Computed values

crystal, space group, case, measured, method, remark, result
scission of surface-bound Mo(CO)(NO) into surface-bound Mo(NO) and CO on Mo(110), -, -, -, r2SCAN+rVV10//rev-vdW-DF2, this method puts whole depositions too far uphill; a ligand is bound by another atom than usual, "reaction energy E_rxn, non-interacting separate adsorbates 0.70 eV"
"InGaZnO4 (amorphous, low density, 4.75 g/cm³)", -, "O atom (bonded to 1 In, 1 Ga and 1 Zn; 3.05 Å from the defect) at interstitial H (charge -1; as H on metal; nearest metals Zn at 1.6 Å, In at 2.5 Å, Zn at 2.7 Å, Zn at 3.0 Å and In at 3.1 Å)", -, DFT-r2SCAN, such values missed their lab check; a learned potential made the glass; usually not the lowest form at this charge; includes a lasting rearrangement of the glass, NQCC C_Q for ¹⁷O 4.40 MHz; quadrupole asymmetry parameter η 0.86
"amorphous TiO2 with 4.1 OH per nm², carrying the product of O-H* + MoF6 → O-MoF5* + HF (with that O pulled off the surface in the product's settled form)", -, "reaction MoOF5* + H2 → MoHF5(OH)*, 1.46 nm² supercell, gas pressure 10 Pa", -, transition-state theory on rev-vdW-DF2//r2SCAN+rVV10, "not checked against measurements; one patch of a glass that a learned potential made; the precursor's own reaction is doubtful; the product can fall back, so it assumes a further step that takes 1 s; the reference surface relaxed to a lower form; with estimated vibrations", "log10(net TOF / s⁻¹) at 150 °C, without competing reactions -24.1; log10(net TOF / s⁻¹) at 250 °C, without competing reactions -21.6; log10(net TOF / s⁻¹) at 350 °C, without competing reactions -20.0; log10(net TOF / s⁻¹) at 450 °C, without competing reactions -18.8"
layer of Ru adatoms on the Ru(10-11) surface, -, in-plane cell area 0.93 nm², -, rev-vdW-DF2, not checked against measurements; lies above a mixture of thinner and denser layers in rev-vdW-DF2, "adlayer formation energy per adsorbate at 4.3/nm², with bulk Ru as the reference state 0.60 eV; adlayer formation energy per adsorbate at 7.6/nm², with bulk Ru as the reference state 0.50 eV; adlayer formation energy per adsorbate at 9.7/nm², with bulk Ru as the reference state 0.30 eV; adlayer formation energy per adsorbate at 11.9/nm², with bulk Ru as the reference state 0.19 eV"
gas-phase dissociative electron attachment e⁻ + Hf(NMe2)(OH)3 → Hf(OH)3⁻ + NMe2, -, -, -, ωB97M-V//ωB97X-D3(BJ), not checked against measurements, thermochemical threshold Eth(0 K) 3.53 eV
product complex of the gas-phase silylation Cu(acac)2 + SiH4 → Cu(SiH3)(acac) + Hacac, -, "doublet; Hacac: acetylacetone (enol), acac: acetylacetonate", -, PBE0-D3(BJ)//ωB97X-D3(BJ), not checked against measurements, 298 K enthalpy referenced to the isolated reactants 59.7 kJ mol⁻¹
a-SiO2 (4.1 OH/nm²), -, "reaction O-H* + Ru(tmm)(CO)3 → O-Ru(CO)3(tmm·H)* (Ru(tmm)(CO)3 = tricarbonyl(trimethylenemethane)ruthenium) at a full inhibitor layer of butyltrihydroxysilane (bound by Si(nBu)(OH)3 + H* → SiC4H11O2* + H2O; 2.8 per nm²), A = 1.45 nm² per cell", -, rev-vdW-DF2//r2SCAN+rVV10, "not checked against measurements; from a constrained structure, not a true saddle; one patch of a glass that a learned potential made; the slab has a lower form; the true top may be higher", "apparent activation energy relative to the separated reactants 0.23 eV; ETS − EIS, with the adsorbed state as initial state (IS) 0.81 eV; change in transition-state energy on inhibition, inhibited minus uninhibited, most favourable site on each surface -0.01 eV"
decomposition of adsorbed Ta(CH3C(CH2)(CH3)N) to an adsorbed Ta atom and adsorbed CH3C(CH2)(CH3)N on the Al-terminated (110) surface of Al3Ta, -, -, -, r2SCAN+rVV10//rev-vdW-DF2, this method puts whole depositions too far uphill, "reaction energy E_rxn, non-interacting separate adsorbates 1.18 eV"
NH2(ads) on IrAl(110) with Al/Ir termination, -, -, -, rev-vdW-DF2, this method missed its lab check, formation energy relative to NH3(g) and H2(g) -0.53 eV
gaseous WBr6⁻, -, "doublet, anion of: tungsten hexabromide", -, ωB97X-D3(BJ), -, smallest tungsten–bromine internuclear separation (central atom to ligand) 2.470 angstrom; center-to-ligand d_max(W–Br) 2.482 angstrom; smallest bromine–tungsten–bromine angle 90 °; ∠(Br–W–Br)_max 180 °
Cu on Ta's site in amorphous Ta36Si14N50, -, mean over sites, -, PBEsol on r2SCAN geometries, not checked against measurements; a learned potential made the glass; the glass settled further at some sites; only 1 site gave a value, energy of substitution with Cu and Ta chemical potentials taken from the bulk elements 1.79 eV
amorphous In-Ga-Zn-O (In:Ga:Zn = 3:1:1), -, "O atom (neighbours In at 2.07 Å (which has 5 O), In at 2.10 Å (5 O), In at 2.24 Å (6 O), In at 2.33 Å (6 O)), pristine, quenched model 1, 1 eV broadening, energies calibrated against the measured ZnO peak", -, LAK with a full core hole on r2SCAN geometries, such values missed their lab check; a learned potential made the glass, "oxygen K-edge photoabsorption onset (defined by σ reaching 0.25 Mb) 531.57 eV; absorption-weighted mean photon energy ⟨E⟩ at the O K edge from 528 to 548 eV 538.41 eV; energy of the 1st of 2 peaks in the oxygen K-edge X-ray absorption spectrum 533.4 eV; E_peak (O K-edge XAS, 2nd of 2 peaks) 537.9 eV"
amorphous In-Ga-Zn-O (In:Ga:Zn = 1:1:4), -, "O atom (neighbours Ga at 1.93 Å (which has 3 O), Ga at 1.93 Å (4 O), Zn at 2.00 Å (5 O), Zn at 2.12 Å (4 O); 2.09 Å from the defect) at an O vacancy (charge +1; the missing O was bonded to 2 Ga and 1 Zn; nearest metals Ga at 1.6 Å, Zn at 1.8 Å, Ga at 2.0 Å, Ga at 3.3 Å and Ga at 3.4 Å)", -, LAK on r2SCAN geometries, a learned potential made the glass; it may ionize in a larger cell; this form is never the stable one in HSE06, s-orbital spin population in the atom's PAW sphere 0.008 electrons; p spin population ρp inside the atom's PAW sphere 0.034 electrons
"ZrO2 in the tetragonal P42/nmc structure with Sc replacing 6.25% of the cations, charge-balanced by vacancies on 1.56% of the O sites", -, "epitaxially strained to the (111) plane of the polar phase at -1% biaxial strain, in its own lowest-energy orientation, single Zr30Sc2O63 SQS", -, DFT-r2SCAN, not checked against measurements, minimum pseudocubic lattice parameter 5.082 angstrom; intermediate-length cell edge in the pseudocubic setting 5.087 angstrom; largest pseudocubic lattice parameter 5.204 angstrom
hafnium zirconium oxide (HfZrO4), Pc, "(F_{O}–N_{O}) defect complex, ordered alloy, lowest-energy configuration for each charge state", -, DFT-HSE06, not checked against measurements, "E(0/-1) - E_VBM 5.39 eV; dε(0/-1)/dP, referenced to the VBM 17 meV/GPa; shift per unit pressure of the (0/-1) trap depth measured from the conduction band edge, EC − ET -6 meV/GPa"
(111)-oriented silicon passivated with one hydrogen atom on each topmost atom, -, "ordered monolayer of the alkene C14H28 (Si-H* + R-CH=CH2 → Si-CH2CH2R*, R = dodecyl), coverage 5.21 molecules nm⁻², 2 per surface cell", -, BEEF-vdW on rev-vdW-DF2 geometries, not checked against measurements, "ΔE_rxn per molecule (vs uncoated surface + gas, negative if favourable) -0.62 eV"
the 180° domain wall on (100) in polar orthorhombic (Pca21) ZrO2, -, "with the tetragonal pattern kept and the polar layers shifted by half a cell, at -2% biaxial strain across the polar axis", -, DFT-PBEsol, not checked against measurements; the cell's two walls may interact, wall energy 367.6 mJ/m²
gas-phase reaction MgCl(NHMe) → MgCl + NHMe, -, -, -, r2SCAN-D4//PBE0-D3(BJ), not checked against measurements, bond dissociation enthalpy at 298 K 278.3 kJ mol⁻¹
solid MgO, Fm-3m, "etch reaction MgO(s) + 2 H(Me2amd)(g) → Mg(Me2amd)2(g) + H2O(g) (Me2amd = N,N'-dimethylacetamidinate)", -, ωB97M-V//r2SCAN+rVV10, only r2SCAN+rVV10 has a lab check's verdict, energy change of the overall reaction per etched atom 2.12 eV
"one In atom on free-standing monolayer h-BN with a 21.8° tilt boundary of pentagons and heptagons, with N-N bonds", -, -, -, rev-vdW-DF2 on r2SCAN+rVV10 geometries, "not checked against measurements; from below, a trap on the path costs more to leave", "Ea for penetration of the sheet from above, from the landing site 4.42 eV; penetration barrier from below, relative to the landing site 4.22 eV"
CsK2 intermetallic, P63/mmc, r²SCAN geometry, -, r2SCAN + Boltzmann transport with a constant relaxation time, this method missed its lab check on Hall coefficients for a constant mean free path, "normal Hall coefficient at 295 K (low field along a, negative for n-type conduction) -9.92 ×10⁻¹⁰ m³/C; 295 K low-field ordinary Hall coefficient (B along c, electrons negative, holes positive) -5.10 ×10⁻¹⁰ m³/C; ordinary Hall coefficient R0 in the weak-field limit at 295 K, averaged over directions (negative for electron-like carriers) -8.32 ×10⁻¹⁰ m³/C"
titanium silicide (Ti5Si3), P63/mcm, "(10-11) facet, outer planes as cut: TiSi/Ti/Si/Ti2 at depths of 0.0/0.3/0.4/1.0 Å", Ti5Si3 (P63/mcm): work function = 3.71 eV, RPBE//rev-vdW-DF2, not checked against measurements, WF 3.82 eV
alpha-ThSi2-type LaSi2, -, -, -, r2SCAN + Boltzmann transport, this method missed its lab check, "phonon-limited electron mean free path at 295 K along the a axis, calculated as ρλ divided by the phonon-limited resistivity 6.23 nm; c-axis electron mean free path at 295 K, ρλ/ρph 6.39 nm; current-weighted electron MFP along a at 295 K 6.95 nm; current-weighted average electronic mean free path in the c direction at 295 K 6.89 nm"
neutral F atom interacting with a neutral Re atom in vacuum, -, "lowest-energy electronic solution found, classical scattering integral over the repulsive part of the pair potential, Re impact on F at rest, energy as E_lab", -, scalar-relativistic r2SCAN, not checked against measurements, nuclear stopping cross-section Sn(E) at E = 1080 eV 528 eV Å²; nuclear stopping cross-section Sn(E) at E = 3240 eV 991 eV Å²; nuclear stopping cross-section Sn(E) at E = 10801 eV 1780 eV Å²; nuclear stopping cross-section Sn(E) at E = 32404 eV 2640 eV Å²